Calculated properties

Calculations on the Mg<sub>Al</sub>-Ca<sub>Al</sub> associate in w-AlN (charge -1, spin 1/2, about Cs symmetry, nucleus: Al with 4 N at 1.89 Å, 4.15 Å from the atom with the most spin, mean of 2 alike) with r2SCAN on HSE06 geometries yield a ²⁷Al nuclear quadrupole coupling constant (NQCC) of 0.94 MHz and a spin density integrated over the atom's Voronoi cell of 0.000 electrons.
Calculations on Mn on Al's site in α-Al2O3 (R-3c) (charge +1, spin 3/2, about C3 symmetry, nucleus: Al with 6 O at 1.84 to 2.02 Å, 3.57 Å from the atom with the most spin, mean of 3 alike) with DD-PBE0 on HSE06 geometries yield a ²⁷Al nuclear quadrupole coupling constant (NQCC) of 3.22 MHz and a spin density integrated over the atom's Voronoi cell of 0.002 electrons.
With PBEsol on HSE06 geometries, we obtain for the O<sub>i</sub>-Al<sub>Y</sub> associate in bixbyite Y<sub>2</sub>O<sub>3</sub> (charge +1, spin 1/2, on the Y site with 6 O at a mean 2.28 Å, about C1 symmetry, nucleus: Al with 5 O at 1.82 to 2.09 Å, part of the defect, 3.03 Å from the atom with the most spin) (remark: this charge is never the stable one) a ²⁷Al nuclear quadrupole coupling constant (NQCC) of -6.57 MHz and a spin density integrated over the atom's Voronoi cell of -0.003 electrons.